Formula, Symmetry, Case, Functional, Remark, Surface formation energy [J/m^2]
rhombohedral FrLuSe2, #166, "(11-20) face, 10.3 Å thick layer", hybrid DFT (HSE06), -, 0.44
rhombohedral CaMgAu2, #166, "(11-20) face, 9.3 Å thick layer", DFT (PBEsol), -, 0.90
tetragonal Mg3Ge2, #96, "(101) face, 9.9 Å thick layer", DFT (LDA), doubtful: it includes the strain energy of another functional's geometry, 0.76
tetragonal Nb2CrRu, #123, "(110) face, 4.4 Å thick layer", mBEEF, doubtful: it includes the strain energy of another functional's geometry, 2.42
Pb2SSe, I41/amd, "(101) surface, 10.7 Å film", hybrid DFT (HSE06), -, 0.20
monoclinic Sr2Ag2In, #15, "(100) face, 10.2 Å thick layer", DFT (r2SCAN), -, 0.59
orthorhombic ordered CdS0.5Se0.5, #59, "(100) face, 7.8 Å thick layer", DFT (PBEsol), -, 0.58
tetragonal Pt2Pd3Cu, #123, "(110) face, 5.8 Å thick layer", DFT (r2SCAN), -, 1.86
orthorhombic Sr2CdO3, #71, "(010) face, 10.1 Å thick layer", DFT (r2SCAN), -, 0.61
Rb3K2AgSb2, R-3m, "(11-20) surface, 9.1 Å film", MS-B86bl, doubtful: it includes the strain energy of another functional's geometry, 0.28
tetragonal MoCu, #123, "(110) face, 3.6 Å thick layer", optB86b-vdW, doubtful: it includes the strain energy of another functional's geometry, 2.20
SrCa2Te3, Immm, "(001) surface, 6.8 Å film", LDA (VWN), doubtful: it includes the strain energy of another functional's geometry, 0.83